{"formula": "gas-phase dissociative ionization e⁻ + GeCl3(OPh) → GeCl3 + OPh⁺ + 2 e⁻", "xc": "ωB97M-V//ωB97X-D3(BJ)", "remark": "not checked against measurements", "0 K thermochemical threshold energy [eV]": 11.38}
{"formula": "gaseous GeH2(AsH3)", "case": "name: (arsine)dihydridogermanium", "xc": "ωB97M-V//ωB97X-D3(BJ)", "remark": "not checked against measurements", "vertical IP [eV]": 8.30, "AIE [eV]": 7.65, "adiabatic electron affinity (AEA) for forming the rearranged anion [eV]": 0.65}
{"formula": "O + Lu system (two neutral atoms in free space)", "case": "lowest state identified, atoms colliding head-on, vs. initial relative kinetic energy", "xc": "scalar-relativistic ωB97M-V", "remark": "not checked against measurements", "apsis of the collision at 1000 eV [Å]": 0.4714, "apsis of the collision at 3000 eV [Å]": 0.3207}
{"formula": "a parallel bilayer of CdI2-type ZnCl2 on H-MoTe2 with its upper layer shifted 5/6 of the cell's long diagonal from AbA AbC stacking", "case": "sites lettered from the bottom, anions in capitals, strained to a common lattice, AbA BcA is at 1/3", "xc": "r2SCAN+rVV10", "remark": "not checked against measurements", "energy measured from the AbA BcA registry [meV per unit cell]": 35.96, "interlayer separation measured between the facing planes of atoms [Å]": 3.756, "potential step (top vacuum minus bottom vacuum) [mV]": 99.5}
{"formula": "aluminum nitride", "case": "Sb_Al, defects of charge +2 at 1×10²⁰ cm⁻³, no scattering by free electrons or holes, mean over crystal directions", "xc": "PBEsol (partly with r2SCAN force constants) + T-matrix and Boltzmann transport", "remark": "the same calculation in r2SCAN missed its lab check on dopants that give free carriers; the defect's scattering is probably a little low", "κ_ph at T = 200 K [W/(m·K)]": 155, "κ_ph at T = 400 K [W/(m·K)]": 94.3, "κ_ph at T = 600 K [W/(m·K)]": 68.9}
{"formula": "gaseous RuOBr2", "case": "name: dibromooxoruthenium", "xc": "ωB97X-D3(BJ)", "remark": "a ground state's spin is unsure", "charge on the Ru atom from Hirshfeld population analysis (HPA) [e]": 0.50, "charge on the O atom from Hirshfeld population analysis (HPA) [e]": -0.18, "Hirshfeld charge on each Br atom [e]": -0.16}
{"formula": "hydroxylated (-111) surface of monoclinic HfO2 with 2.3 terminal OH/nm² and 2.3 bridging OH/nm²", "case": "band of the skeletal bend at W bonded to five F and two O (mixed with the Hf-F stretch of F bonded to Hf and W; skeletal bend at Hf bonded to F and six O; the 2nd highest in wavenumber of 3 such; 3 modes per cell) at the reacting site after the step O-H* + WF6 → O-WF5* + HF, cell area 1.3 nm²", "xc": "r2SCAN+rVV10", "remark": "not checked against measurements; the product may have lower forms; less sure, as it couples to atoms that were held", "IR band intensity per simulation cell (electric field along the surface normal) [km/mol]": 6.4}
{"formula": "amorphous In-Ga-Zn oxide (In:Ga:Zn = 1:3:2)", "case": "In atom (neighbours O at 2.09, 2.10, 2.22, 2.42 and 2.47 Å; nearest metal Zn at 3.14 Å; 2.26 Å from the defect) with the most spin in its sphere at an O vacancy (charge +1; the missing O was bonded to 1 In, 1 Ga and 1 Zn; nearest metals In at 2.3 Å, Zn at 2.3 Å, Ga at 2.6 Å, Zn at 3.2 Å and Ga at 3.6 Å)", "xc": "HSE06 on r2SCAN geometries", "remark": "a learned potential made the glass; it may ionize in a larger cell; this form is never the stable one in HSE06", "s-channel spin population in the atom's projector augmented-wave sphere [electrons]": 0.091, "n_p↑ − n_p↓ within the atomic PAW sphere [electrons]": 0.051, "d contribution to the atomic spin moment inside the PAW sphere [electrons]": 0.015}